Simulation summary

DFT (r2SCAN) run on As substituting for Ge in plane 1 (site 2, 2 Ge and 2 Si neighbors) at the a-Ti0.50(Si,Ge)0.50/Si0.5Ge0.5 interface, sample 7 finished: added volume ΔV from the dopant = 0.715 Å3, residual energy following removal of the dopant impurity = 5e-05 eV, magnitude of the residual volume change after removing the dopant = 0.14 Å3
DFT (r2SCAN) run on phosphorus dopant replacing silicon at site 4 of atomic plane 2 (coordinated by 4 Si) at the interface between silicon and amorphous Pt0.50Si0.50, sample 2 finished: added volume ΔV from the dopant = 0.183 Å3, residual energy following removal of the dopant impurity = 0.00028 eV, magnitude of the residual volume change after removing the dopant = 0.061 Å3